low-density non-crystalline InGaZnO4 (mass density 4.75 g/cm³), In atom (neighbours O at 2.09, 2.10, 2.15, 2.19 and 2.23 Å; nearest metal Ga at 2.99 Å; 4.68 Å from the defect) at an O vacancy holding one H (charge 0; as H on metal; the missing O was bonded to 1 In, 1 Ga and 1 Zn; nearest metals Zn at 1.7 Å, Ga at 1.9 Å, In at 2.8 Å, Ga at 3.2 Å and Zn at 3.7 Å); r2SCAN meta-GGA (remark: not checked against measurements; a learned potential made the glass; it may ionize in a larger cell; this method's Ga and In couplings were 30 to 70% too small in two measured radicals; the isotropic part lacks core polarization; this form is never the stable one in HSE06); isotropic ¹¹⁵In hyperfine coupling 240 MHz; principal ¹¹⁵In hyperfine value (smallest in size) 239 MHz; principal ¹¹⁵In hyperfine value (middle in size) 239 MHz; principal ¹¹⁵In hyperfine value (largest in size) 242 MHz